Computed values

LDA run on AuNaC2N2 (R-3) (remark: doubtful: it includes the strain energy of another functional's geometry) finished: energy of formation = 0.01 eV per atom
PBE+D3(BJ) run on Sn2CdMgO4 (Amm2) (remark: doubtful: it includes the strain energy of another functional's geometry) finished: energy of formation = -1.44 eV per atom
GGA-PBEsol run on TaSi2CGe2 (P3m1) finished: energy of formation = 0.25 eV per atom
r²SCAN run on Ga2S2Te (I41md) (remark: doubtful: it includes the strain energy of another functional's geometry) finished: energy of formation = -0.70 eV per atom